Relaxed structures from a DFT study of W substituting for Ru at the coincidence interface of RuAl(110) with Ta-terminated WC-type TaN(0001)

They can include metastable forms and reference structures, such as a clean host or a free molecule. Learned potentials proposed many of the starting structures, and made any amorphous part.

A slab (Al72N60Ru71Ta80W), relaxed in r2SCAN with the first 64 atoms held:
284
Lattice="5.9655 8.4365 0 -11.931 8.4365 0 0 0 34.61" pbc="T T F"
N -7.121 5.087 13.635
N -4.138 9.305 13.635
N 0.288 2.91 13.717
N -2.124 4.574 13.695
N 0.577 5.854 13.723
N -4.454 6.329 13.667
N -9.497 6.762 13.686
N 3.271 7.128 13.717
N -1.829 7.568 13.686
N -6.803 8.029 13.68
N 0.858 8.792 13.695
N -9.223 9.69 13.701
N 3.56 10.072 13.723
N -1.472 10.547 13.667
N -6.514 10.981 13.686
N 1.154 11.786 13.686
N -3.82 12.247 13.68
N -8.938 12.615 13.714
N -6.24 13.908 13.701
N -5.955 16.833 13.714
Ta -5.48 4.962 15.148
Ta -7.744 6.663 15.117
Ta -5.074 7.925 15.134
Ta -2.498 9.18 15.148
Ta -4.761 10.881 15.117
Ta -2.091 12.143 15.134
Ta -0.699 1.495 15.214
Ta -3.192 3.158 15.166
Ta -0.463 4.375 15.161
Ta 2.284 5.713 15.214
Ta -2.798 6.119 15.161
Ta -0.21 7.376 15.166
Ta -10.173 8.265 15.16
Ta 2.52 8.593 15.161
Ta -7.499 9.578 15.185
Ta 0.185 10.337 15.161
Ta -9.926 11.238 15.174
Ta -7.19 12.484 15.16
Ta -4.517 13.796 15.185
Ta -6.944 15.456 15.174
Ru -2.602 7.623 17.318
Ru 0.381 11.841 17.318
Ru 0.407 3.446 17.375
Ru -8.766 7.546 17.354
Ru -5.931 7.513 17.41
Ru 3.39 7.664 17.375
Ru -2.948 11.731 17.41
Ru -5.783 11.764 17.354
Ru -8.652 11.877 17.371
Ru -5.669 16.095 17.371
Ru -2.416 3.528 17.461
Ru 0.566 7.746 17.461
Al -7.264 5.331 17.554
Al -4.137 5.532 17.618
Al -1.043 5.674 17.604
Al -4.282 9.549 17.554
Al -10.13 9.738 17.606
Al -1.155 9.75 17.618
Al 1.939 9.892 17.604
Al -7.148 13.956 17.606
Al -1.139 1.342 17.839
Al 1.844 5.56 17.839
Al -7.227 9.692 17.823
Al -4.244 13.91 17.823
Ta -0.691 1.522 6.522
Ta -3.074 3.207 6.514
Ta -0.391 4.473 6.52
Ta -5.459 4.899 6.502
Ta 2.291 5.741 6.522
Ta -2.775 6.161 6.508
Ta -7.848 6.593 6.503
Ta -0.091 7.425 6.514
Ta -5.162 7.855 6.5
Ta -10.237 8.279 6.515
Ta 2.591 8.691 6.52
Ta -2.476 9.117 6.502
Ta -7.552 9.546 6.509
Ta 0.208 10.379 6.508
Ta -4.866 10.811 6.503
Ta -9.939 11.228 6.521
Ta -2.179 12.074 6.5
Ta -7.254 12.497 6.515
Ta -4.569 13.764 6.509
Ta -6.956 15.446 6.521
N 0.303 2.928 7.991
N -2.081 4.614 7.983
N 0.602 5.879 7.989
N -4.464 6.308 7.97
N 3.286 7.146 7.991
N -1.781 7.57 7.976
N -6.851 8.002 7.971
N 0.902 8.832 7.983
N -4.166 9.265 7.968
N -9.24 9.685 7.984
N 3.585 10.097 7.989
N -1.481 10.527 7.97
N -6.555 10.953 7.977
N 1.202 11.788 7.976
N -3.868 12.22 7.971
N -8.944 12.634 7.99
N -1.183 13.483 7.968
N -6.258 13.903 7.984
N -3.572 15.171 7.977
N -5.961 16.852 7.99
Ta -0.691 1.524 9.401
Ta -3.075 3.209 9.39
Ta -0.392 4.474 9.397
Ta -5.456 4.905 9.374
Ta 2.292 5.742 9.401
Ta -2.774 6.166 9.381
Ta -7.841 6.6 9.374
Ta -0.092 7.428 9.39
Ta -5.157 7.863 9.372
Ta -10.232 8.282 9.391
Ta 2.591 8.692 9.397
Ta -2.473 9.124 9.374
Ta -7.545 9.551 9.384
Ta 0.209 10.384 9.381
Ta -4.859 10.818 9.374
Ta -9.936 11.23 9.397
Ta -2.174 12.081 9.372
Ta -7.249 12.5 9.391
Ta -4.562 13.769 9.384
Ta -6.953 15.448 9.397
N 0.299 2.922 10.847
N -2.086 4.61 10.835
N -7.143 5.055 10.811
N 0.6 5.873 10.844
N -4.462 6.313 10.817
N 3.282 7.14 10.847
N -1.784 7.57 10.825
N -6.844 8.014 10.819
N 0.896 8.828 10.835
N -4.16 9.273 10.811
N -9.232 9.688 10.838
N 3.583 10.091 10.844
N -1.479 10.532 10.817
N -6.551 10.957 10.828
N 1.199 11.788 10.825
N -3.861 12.232 10.819
N -8.943 12.635 10.845
N -6.249 13.906 10.838
N -3.568 15.175 10.828
N -5.96 16.853 10.845
Ta -7.831 6.614 12.25
Ta -4.848 10.832 12.25
Ta -0.7 1.511 12.303
Ta -3.09 3.194 12.278
Ta -0.406 4.463 12.286
Ta -5.453 4.913 12.256
Ta 2.282 5.729 12.303
Ta -2.782 6.159 12.267
Ta -0.107 7.413 12.278
Ta -5.145 7.876 12.25
Ta -10.227 8.287 12.277
Ta 2.577 8.681 12.286
Ta -2.47 9.131 12.256
Ta -7.533 9.563 12.28
Ta 0.201 10.377 12.267
Ta -9.938 11.224 12.286
Ta -2.162 12.094 12.25
Ta -7.244 12.506 12.277
Ta -4.55 13.781 12.28
Ta -6.955 15.442 12.286
Al -4.143 3.446 19.615
Ru -5.681 5.504 19.599
Ru -2.646 5.543 19.635
Al -4.179 7.594 19.607
Al -1.156 7.666 19.612
Ru -2.698 9.722 19.608
Ru 0.338 9.758 19.636
Al -1.191 11.81 19.608
Ru 0.361 1.297 19.733
Al -1.113 3.429 19.715
Al 1.818 3.438 19.68
Ru 3.343 5.515 19.734
Ru 0.324 5.556 19.698
Al -10.145 7.582 19.671
Al -7.21 7.596 19.702
Al 1.869 7.648 19.716
Al 4.798 7.657 19.68
Ru -8.699 9.723 19.715
Ru -5.661 9.684 19.665
Ru 3.3 9.773 19.702
Al -7.163 11.799 19.672
Al -4.231 11.812 19.701
Ru -5.722 13.94 19.709
Ru -2.678 13.9 19.663
Al -4.182 5.517 21.737
Ru -2.665 7.622 21.742
Al -1.176 1.309 21.816
Ru -2.673 3.418 21.772
Ru 0.329 3.414 21.803
Al -7.128 5.498 21.769
Al -1.156 5.525 21.766
Al 1.815 5.526 21.824
Ru -8.651 7.601 21.791
Ru -5.656 7.615 21.772
Ru 0.313 7.636 21.772
Ru 3.305 7.633 21.806
Al -7.154 9.711 21.795
Al -4.156 9.716 21.786
Al -1.187 9.737 21.754
Al 1.796 9.744 21.801
Ru -8.635 11.839 21.799
Ru -5.674 11.819 21.791
Ru -2.676 11.831 21.765
Ru 0.314 11.838 21.751
Al -4.202 13.931 21.761
Ru -5.659 16.058 21.796
Al -10.121 9.727 21.854
Al -7.149 13.947 21.862
Ru -2.626 5.515 23.82
Ru -2.731 13.936 23.826
Ru 0.307 1.297 23.915
Al -4.17 3.409 23.886
Al -1.182 3.396 23.897
Al 1.808 3.4 23.911
Ru -5.651 5.51 23.894
Ru 0.313 5.515 23.918
Ru 3.29 5.515 23.948
Al -10.132 7.63 23.909
Al -7.146 7.604 23.896
Al -4.16 7.618 23.877
Al -1.178 7.638 23.884
Al 1.795 7.63 23.901
Al 4.79 7.624 23.911
Ru -8.62 9.726 23.927
Ru -5.662 9.699 23.918
Ru -2.667 9.728 23.899
Ru 3.283 9.733 23.914
Ru 0.309 9.751 23.912
Al -7.144 11.833 23.915
Al -4.173 11.81 23.896
Al -1.173 11.84 23.88
Ru -5.649 13.944 23.932
Al -7.334 5.504 25.797
Al -3.976 5.512 25.798
Al -1.174 1.283 26
Ru -2.682 3.38 26.008
Ru 0.296 3.405 25.995
Al -1.195 5.513 26.02
Al 1.784 5.514 26.049
Ru -8.629 7.638 26.016
Ru -2.682 7.639 25.995
Ru 0.302 7.62 25.99
Ru 3.295 7.616 26
Al -10.139 9.736 26.003
Al -7.129 9.73 26.039
Al -4.186 9.719 26.014
Al -1.159 9.734 26.016
Al 1.787 9.724 26.029
Ru -8.641 11.841 26.008
Ru -5.647 11.836 25.998
Ru -2.66 11.812 25.998
Al -4.147 13.941 26.032
Ru -5.642 16.052 26.002
Al -7.131 13.942 26.053
Ru -5.662 7.429 26.185
Ru 0.318 12.022 26.185
W -5.657 5.506 27.808
Ru 0.307 1.288 28.104
Al -1.204 3.418 28.088
Al 1.749 3.45 28.084
Ru -2.896 5.5 28.107
Ru 0.253 5.523 28.124
Ru 3.289 5.506 28.127
Al -10.107 7.597 28.096
Al -1.22 7.592 28.089
Al 1.794 7.6 28.09
Al 4.831 7.559 28.085
Ru 3.364 9.647 28.108
Ru -2.673 9.724 28.113
Ru 0.304 9.683 28.119
Ru -8.708 9.804 28.113
Ru -5.644 9.767 28.125
Al -7.139 11.852 28.098
Al -4.123 11.86 28.092
Ru -5.598 13.928 28.131
Ru -2.443 13.949 28.112
Al -4.059 3.214 28.182
Al -4.092 7.746 28.175
Al -7.25 7.801 28.185
Al -1.251 11.699 28.177

A slab (Al72N60Ru71Ta80W), relaxed in r2SCAN with the first 64 atoms held:
284
Lattice="5.9655 8.4365 0 -11.931 8.4365 0 0 0 34.61" pbc="T T F"
N -7.121 5.087 13.635
N -4.138 9.305 13.635
N 0.288 2.91 13.717
N -2.124 4.574 13.695
N 0.577 5.854 13.723
N -4.454 6.329 13.667
N -9.497 6.762 13.686
N 3.271 7.128 13.717
N -1.829 7.568 13.686
N -6.803 8.029 13.68
N 0.858 8.792 13.695
N -9.223 9.69 13.701
N 3.56 10.072 13.723
N -1.472 10.547 13.667
N -6.514 10.981 13.686
N 1.154 11.786 13.686
N -3.82 12.247 13.68
N -8.938 12.615 13.714
N -6.24 13.908 13.701
N -5.955 16.833 13.714
Ta -5.48 4.962 15.148
Ta -7.744 6.663 15.117
Ta -5.074 7.925 15.134
Ta -2.498 9.18 15.148
Ta -4.761 10.881 15.117
Ta -2.091 12.143 15.134
Ta -0.699 1.495 15.214
Ta -3.192 3.158 15.166
Ta -0.463 4.375 15.161
Ta 2.284 5.713 15.214
Ta -2.798 6.119 15.161
Ta -0.21 7.376 15.166
Ta -10.173 8.265 15.16
Ta 2.52 8.593 15.161
Ta -7.499 9.578 15.185
Ta 0.185 10.337 15.161
Ta -9.926 11.238 15.174
Ta -7.19 12.484 15.16
Ta -4.517 13.796 15.185
Ta -6.944 15.456 15.174
Ru -2.602 7.623 17.318
Ru 0.381 11.841 17.318
Ru 0.407 3.446 17.375
Ru -8.766 7.546 17.354
Ru -5.931 7.513 17.41
Ru 3.39 7.664 17.375
Ru -2.948 11.731 17.41
Ru -5.783 11.764 17.354
Ru -8.652 11.877 17.371
Ru -5.669 16.095 17.371
Ru -2.416 3.528 17.461
Ru 0.566 7.746 17.461
Al -7.264 5.331 17.554
Al -4.137 5.532 17.618
Al -1.043 5.674 17.604
Al -4.282 9.549 17.554
Al -10.13 9.738 17.606
Al -1.155 9.75 17.618
Al 1.939 9.892 17.604
Al -7.148 13.956 17.606
Al -1.139 1.342 17.839
Al 1.844 5.56 17.839
Al -7.227 9.692 17.823
Al -4.244 13.91 17.823
W -5.252 15.347 4.633
Ta -0.705 1.546 6.49
Ta -3.07 3.213 6.516
Ta -0.398 4.471 6.52
Ta -5.454 4.906 6.503
Ta 2.285 5.75 6.519
Ta -2.774 6.162 6.508
Ta -7.821 6.586 6.471
Ta 4.945 7.015 6.53
Ta -0.095 7.427 6.518
Ta -5.162 7.848 6.5
Ta -10.218 8.304 6.529
Ta 2.583 8.695 6.521
Ta -2.473 9.115 6.505
Ta -7.552 9.551 6.51
Ta 0.211 10.384 6.501
Ta -4.855 10.807 6.499
Ta -9.934 11.23 6.521
Ta -2.174 12.067 6.501
Ta -7.271 12.472 6.492
Ta -4.553 13.738 6.516
N 0.3 2.934 7.984
N -2.083 4.615 7.984
N 0.598 5.88 7.988
N -4.462 6.307 7.971
N 3.236 7.15 8.015
N -1.782 7.569 7.977
N -6.845 8 7.964
N 0.898 8.835 7.983
N -4.164 9.261 7.967
N -9.21 9.728 8.009
N 3.583 10.101 7.982
N -1.478 10.524 7.97
N -6.552 10.951 7.971
N 1.201 11.787 7.974
N -3.848 12.174 7.993
N -8.946 12.635 7.983
N -1.179 13.482 7.961
N -6.257 13.903 7.968
N -3.57 15.168 7.96
N -5.964 16.854 7.973
Ta -0.69 1.521 9.393
Ta -3.075 3.21 9.392
Ta -0.395 4.474 9.398
Ta -5.456 4.905 9.375
Ta 2.287 5.743 9.402
Ta -2.775 6.165 9.384
Ta -7.844 6.599 9.366
Ta -0.096 7.428 9.392
Ta -5.156 7.861 9.373
Ta -10.229 8.287 9.392
Ta 2.585 8.695 9.399
Ta -2.472 9.12 9.376
Ta -7.54 9.554 9.387
Ta 0.208 10.384 9.382
Ta -4.856 10.813 9.376
Ta -9.935 11.236 9.4
Ta -2.17 12.077 9.374
Ta -7.245 12.506 9.385
Ta -4.559 13.764 9.384
Ta -6.959 15.449 9.398
N 0.298 2.921 10.847
N -2.087 4.609 10.836
N -7.142 5.056 10.811
N 0.598 5.873 10.844
N -4.462 6.313 10.819
N 3.28 7.141 10.849
N -1.785 7.568 10.827
N -6.845 8.012 10.819
N 0.895 8.829 10.836
N -4.16 9.271 10.812
N -9.23 9.69 10.839
N 3.584 10.092 10.843
N -1.478 10.531 10.818
N -6.55 10.958 10.827
N 1.199 11.788 10.826
N -3.86 12.23 10.821
N -8.942 12.636 10.845
N -6.249 13.906 10.834
N -3.567 15.175 10.823
N -5.96 16.854 10.841
Ta -7.831 6.614 12.248
Ta -0.7 1.511 12.301
Ta -3.09 3.194 12.278
Ta -0.406 4.462 12.286
Ta -5.453 4.913 12.256
Ta 2.282 5.729 12.304
Ta -2.782 6.158 12.268
Ta -0.107 7.413 12.279
Ta -5.146 7.876 12.251
Ta -10.227 8.287 12.275
Ta 2.577 8.681 12.287
Ta -2.47 9.131 12.257
Ta -7.533 9.563 12.281
Ta 0.201 10.377 12.268
Ta -4.848 10.832 12.25
Ta -9.938 11.224 12.286
Ta -2.162 12.095 12.251
Ta -7.244 12.506 12.275
Ta -4.55 13.781 12.278
Ta -6.955 15.443 12.284
Al -4.139 3.451 19.611
Ru -5.681 5.506 19.606
Ru -2.643 5.546 19.638
Al -4.178 7.594 19.602
Al -1.155 7.669 19.612
Ru -2.698 9.723 19.608
Ru 0.341 9.764 19.635
Al -1.192 11.812 19.601
Ru 0.362 1.299 19.727
Al -1.115 3.431 19.715
Al 1.817 3.44 19.676
Ru 3.345 5.517 19.729
Ru 0.318 5.558 19.703
Al -10.143 7.585 19.671
Al -7.211 7.597 19.699
Al 1.869 7.649 19.714
Al 4.8 7.659 19.677
Ru -8.697 9.726 19.715
Ru -5.66 9.683 19.664
Ru 3.301 9.776 19.702
Al -7.159 11.802 19.672
Al -4.23 11.815 19.699
Ru -5.716 13.943 19.716
Ru -2.677 13.902 19.666
Ru -2.671 7.627 21.741
Al -1.18 9.737 21.745
Ru 0.314 11.846 21.742
Al -1.164 1.312 21.811
Ru -2.673 3.42 21.772
Ru 0.328 3.424 21.8
Al -7.134 5.502 21.783
Al -4.175 5.519 21.75
Al -1.181 5.53 21.796
Al 1.819 5.532 21.813
Ru -8.649 7.604 21.791
Ru -5.654 7.612 21.764
Ru 0.312 7.642 21.773
Ru 3.311 7.641 21.798
Al -10.131 9.73 21.85
Al -7.149 9.715 21.794
Al -4.163 9.72 21.779
Al 1.794 9.747 21.799
Ru -8.638 11.836 21.791
Ru -5.667 11.82 21.792
Ru -2.669 11.831 21.763
Al -4.174 13.932 21.79
Ru -5.654 16.053 21.793
Al -7.149 13.946 21.853
Ru 0.308 1.3 23.925
Al -4.174 3.411 23.878
Al -1.178 3.413 23.886
Al 1.812 3.404 23.904
Ru -5.649 5.514 23.917
Ru -2.677 5.517 23.882
Ru 0.32 5.521 23.907
Ru 3.291 5.519 23.934
Al -10.133 7.622 23.9
Al -7.139 7.609 23.891
Al -4.163 7.621 23.874
Al -1.183 7.626 23.869
Al 1.805 7.634 23.887
Al 4.789 7.626 23.904
Ru -8.628 9.725 23.916
Ru -5.657 9.726 23.901
Ru -2.665 9.732 23.881
Ru 0.304 9.735 23.893
Ru 3.295 9.742 23.902
Al -7.151 11.838 23.9
Al -4.163 11.83 23.882
Al -1.17 11.847 23.875
Ru -5.652 13.946 23.921
Ru -2.677 13.942 23.889
Al -1.186 1.299 26.012
Ru -2.67 3.416 25.976
Ru 0.312 3.407 25.991
Al -7.16 5.511 25.987
Al -4.149 5.514 25.989
Al -1.174 5.518 25.984
Al 1.798 5.518 26.034
Ru -8.638 7.612 25.986
Ru -5.655 7.614 26.034
Ru -2.672 7.616 25.97
Ru 0.314 7.631 25.976
Ru 3.296 7.625 25.994
Al -10.124 9.73 26.015
Al -7.157 9.733 26.015
Al -4.148 9.735 25.999
Al -1.194 9.727 26.001
Al 1.818 9.73 26.002
Ru -8.639 11.842 26.001
Ru -5.657 11.833 25.985
Ru -2.668 11.844 25.974
Ru 0.315 11.846 26.029
Al -7.142 13.947 26.037
Al -4.166 13.945 25.998
Ru -5.656 16.061 25.998
Ru 0.309 1.293 28.104
Al -4.093 3.364 28.052
Al -1.179 3.38 28.067
Al 1.787 3.422 28.085
Ru -2.635 5.521 28.063
Ru 0.286 5.518 28.105
Ru 3.291 5.512 28.122
Al -10.13 7.644 28.075
Al 1.79 7.616 28.075
Al 4.796 7.6 28.085
Al -7.213 7.663 28.058
Al -4.109 7.654 28.051
Al -1.164 7.659 28.061
Ru -5.66 9.699 28.089
Ru -2.671 9.73 28.107
Ru 3.309 9.705 28.108
Ru -8.653 9.756 28.114
Ru 0.323 9.762 28.084
Al -7.134 11.846 28.083
Al -4.175 11.805 28.065
Al -1.227 11.806 28.052
Ru -5.629 13.943 28.112
Ru -2.701 13.939 28.07

A slab (Al72N60Ru71Ta80W), relaxed in r2SCAN with the first 64 atoms held:
284
Lattice="5.9655 8.4365 0 -11.931 8.4365 0 0 0 34.61" pbc="T T F"
N -7.121 5.087 13.635
N -4.138 9.305 13.635
N 0.288 2.91 13.717
N -2.124 4.574 13.695
N 0.577 5.854 13.723
N -4.454 6.329 13.667
N -9.497 6.762 13.686
N 3.271 7.128 13.717
N -1.829 7.568 13.686
N -6.803 8.029 13.68
N 0.858 8.792 13.695
N -9.223 9.69 13.701
N 3.56 10.072 13.723
N -1.472 10.547 13.667
N -6.514 10.981 13.686
N 1.154 11.786 13.686
N -3.82 12.247 13.68
N -8.938 12.615 13.714
N -6.24 13.908 13.701
N -5.955 16.833 13.714
Ta -5.48 4.962 15.148
Ta -7.744 6.663 15.117
Ta -5.074 7.925 15.134
Ta -2.498 9.18 15.148
Ta -4.761 10.881 15.117
Ta -2.091 12.143 15.134
Ta -0.699 1.495 15.214
Ta -3.192 3.158 15.166
Ta -0.463 4.375 15.161
Ta 2.284 5.713 15.214
Ta -2.798 6.119 15.161
Ta -0.21 7.376 15.166
Ta -10.173 8.265 15.16
Ta 2.52 8.593 15.161
Ta -7.499 9.578 15.185
Ta 0.185 10.337 15.161
Ta -9.926 11.238 15.174
Ta -7.19 12.484 15.16
Ta -4.517 13.796 15.185
Ta -6.944 15.456 15.174
Ru -2.602 7.623 17.318
Ru 0.381 11.841 17.318
Ru 0.407 3.446 17.375
Ru -8.766 7.546 17.354
Ru -5.931 7.513 17.41
Ru 3.39 7.664 17.375
Ru -2.948 11.731 17.41
Ru -5.783 11.764 17.354
Ru -8.652 11.877 17.371
Ru -5.669 16.095 17.371
Ru -2.416 3.528 17.461
Ru 0.566 7.746 17.461
Al -7.264 5.331 17.554
Al -4.137 5.532 17.618
Al -1.043 5.674 17.604
Al -4.282 9.549 17.554
Al -10.13 9.738 17.606
Al -1.155 9.75 17.618
Al 1.939 9.892 17.604
Al -7.148 13.956 17.606
Al -1.139 1.342 17.839
Al 1.844 5.56 17.839
Al -7.227 9.692 17.823
Al -4.244 13.91 17.823
W -6.138 6.471 4.621
Ta -0.688 1.527 6.516
Ta -3.068 3.2 6.516
Ta -0.386 4.48 6.521
Ta -5.444 4.873 6.511
Ta 2.293 5.742 6.522
Ta -2.747 6.156 6.476
Ta -7.878 6.598 6.511
Ta -0.09 7.418 6.514
Ta -5.144 7.88 6.512
Ta -10.245 8.282 6.518
Ta 2.595 8.689 6.523
Ta -2.477 9.123 6.502
Ta -7.567 9.57 6.478
Ta 0.219 10.376 6.504
Ta -4.86 10.812 6.503
Ta -9.934 11.235 6.522
Ta -2.197 12.049 6.476
Ta -7.261 12.495 6.515
Ta -4.576 13.773 6.506
Ta -6.959 15.449 6.524
N 0.303 2.929 7.989
N -2.076 4.613 7.976
N 0.605 5.878 7.99
N -4.462 6.306 7.953
N 3.285 7.146 7.992
N -1.775 7.568 7.969
N -6.854 8.002 7.954
N 0.903 8.828 7.982
N -4.136 9.308 7.992
N -9.243 9.689 7.978
N 3.589 10.094 7.989
N -1.479 10.524 7.964
N -6.558 10.958 7.97
N 1.222 11.742 8
N -3.871 12.221 7.964
N -8.945 12.636 7.99
N -1.183 13.483 7.951
N -6.262 13.903 7.983
N -3.622 15.175 8.001
N -5.965 16.855 7.989
Ta -0.691 1.524 9.401
Ta -3.071 3.205 9.393
Ta -0.392 4.474 9.398
Ta -5.454 4.9 9.374
Ta 2.291 5.741 9.403
Ta -2.777 6.166 9.373
Ta -7.848 6.6 9.375
Ta -0.092 7.426 9.391
Ta -5.154 7.868 9.372
Ta -10.237 8.284 9.394
Ta 2.592 8.689 9.399
Ta -2.469 9.127 9.377
Ta -7.544 9.549 9.376
Ta 0.211 10.38 9.383
Ta -4.858 10.823 9.377
Ta -9.936 11.231 9.398
Ta -2.17 12.087 9.366
Ta -7.252 12.5 9.392
Ta -4.567 13.77 9.386
Ta -6.956 15.449 9.399
N 0.299 2.922 10.847
N -2.086 4.611 10.834
N -7.142 5.055 10.808
N 0.6 5.872 10.845
N -4.462 6.313 10.812
N 3.281 7.139 10.849
N -1.785 7.568 10.825
N -6.844 8.014 10.815
N 0.897 8.826 10.835
N -4.158 9.275 10.812
N -9.23 9.689 10.837
N 3.584 10.09 10.845
N -1.479 10.533 10.816
N -6.552 10.956 10.827
N 1.2 11.786 10.827
N -3.86 12.233 10.819
N -8.944 12.635 10.846
N -6.251 13.906 10.838
N -3.571 15.175 10.829
N -5.961 16.854 10.846
Ta -7.831 6.614 12.248
Ta -5.145 7.876 12.248
Ta -2.162 12.095 12.248
Ta -0.7 1.511 12.304
Ta -3.09 3.195 12.278
Ta -0.406 4.463 12.286
Ta -5.453 4.913 12.254
Ta 2.282 5.729 12.304
Ta -2.782 6.159 12.265
Ta -0.108 7.412 12.278
Ta -10.227 8.288 12.278
Ta 2.577 8.68 12.287
Ta -2.47 9.131 12.256
Ta -7.533 9.563 12.278
Ta 0.201 10.377 12.268
Ta -4.848 10.832 12.25
Ta -9.938 11.224 12.286
Ta -7.245 12.505 12.277
Ta -4.55 13.781 12.281
Ta -6.955 15.442 12.287
Al -4.141 3.452 19.612
Ru -5.682 5.507 19.606
Ru -2.644 5.547 19.638
Al -4.179 7.596 19.601
Al -1.156 7.671 19.613
Ru -2.699 9.725 19.608
Ru 0.339 9.765 19.635
Al -1.194 11.814 19.601
Ru 0.362 1.302 19.727
Al -1.113 3.434 19.715
Al 1.816 3.443 19.676
Ru 3.346 5.519 19.729
Ru 0.318 5.562 19.703
Al -10.142 7.589 19.671
Al -7.211 7.6 19.699
Al 1.87 7.652 19.714
Al 4.8 7.663 19.677
Ru -8.697 9.73 19.715
Ru -5.66 9.686 19.664
Ru 3.301 9.779 19.702
Al -7.158 11.805 19.672
Al -4.229 11.818 19.7
Ru -5.716 13.947 19.716
Ru -2.677 13.905 19.666
Ru -2.673 7.631 21.742
Al -1.182 9.741 21.745
Ru 0.312 11.849 21.742
Al -1.164 1.317 21.811
Ru -2.674 3.424 21.773
Ru 0.328 3.429 21.8
Al -7.135 5.507 21.783
Al -4.176 5.522 21.75
Al -1.181 5.535 21.796
Al 1.819 5.537 21.813
Ru -8.649 7.609 21.791
Ru -5.655 7.616 21.764
Ru 0.312 7.646 21.773
Ru 3.311 7.645 21.798
Al -10.131 9.735 21.85
Al -7.149 9.72 21.793
Al -4.163 9.724 21.779
Al 1.794 9.751 21.798
Ru -8.638 11.841 21.791
Ru -5.667 11.824 21.792
Ru -2.669 11.835 21.764
Al -4.174 13.937 21.79
Ru -5.654 16.057 21.793
Al -7.149 13.951 21.853
Ru 0.308 1.304 23.924
Al -4.175 3.414 23.878
Al -1.178 3.417 23.886
Al 1.812 3.407 23.904
Ru -5.65 5.517 23.916
Ru -2.678 5.52 23.882
Ru 0.32 5.524 23.907
Ru 3.29 5.522 23.933
Al -10.133 7.625 23.9
Al -7.14 7.613 23.89
Al -4.164 7.625 23.874
Al -1.184 7.629 23.869
Al 1.804 7.638 23.887
Al 4.789 7.63 23.904
Ru -8.628 9.729 23.916
Ru -5.658 9.729 23.901
Ru -2.666 9.735 23.881
Ru 0.303 9.737 23.893
Ru 3.294 9.745 23.902
Al -7.152 11.841 23.9
Al -4.164 11.834 23.882
Al -1.171 11.85 23.875
Ru -5.653 13.949 23.921
Ru -2.677 13.945 23.889
Al -1.186 1.302 26.011
Ru -2.671 3.419 25.976
Ru 0.312 3.411 25.991
Al -7.16 5.515 25.987
Al -4.151 5.518 25.99
Al -1.175 5.522 25.984
Al 1.797 5.521 26.033
Ru -8.639 7.616 25.985
Ru -5.656 7.617 26.033
Ru -2.673 7.619 25.97
Ru 0.313 7.634 25.976
Ru 3.295 7.629 25.994
Al -10.125 9.734 26.014
Al -7.158 9.737 26.015
Al -4.149 9.738 25.999
Al -1.195 9.73 26.001
Al 1.817 9.734 26.002
Ru -8.639 11.845 26.001
Ru -5.657 11.837 25.985
Ru -2.669 11.848 25.975
Ru 0.314 11.849 26.03
Al -4.166 13.949 25.998
Al -7.142 13.951 26.036
Ru -5.656 16.064 25.998
Ru 0.308 1.294 28.104
Al -4.093 3.366 28.053
Al -1.18 3.382 28.066
Al 1.786 3.424 28.084
Ru -2.636 5.523 28.063
Ru 0.284 5.52 28.105
Ru 3.291 5.513 28.122
Al -10.13 7.645 28.075
Al 1.79 7.617 28.074
Al 4.796 7.601 28.084
Al -7.214 7.665 28.058
Al -4.111 7.655 28.051
Al -1.165 7.661 28.06
Ru -5.661 9.7 28.089
Ru -2.672 9.731 28.106
Ru 3.309 9.706 28.107
Ru -8.655 9.758 28.114
Ru 0.323 9.763 28.084
Al -7.135 11.847 28.083
Al -4.177 11.806 28.065
Al -1.228 11.808 28.053
Ru -5.63 13.943 28.112
Ru -2.702 13.94 28.069
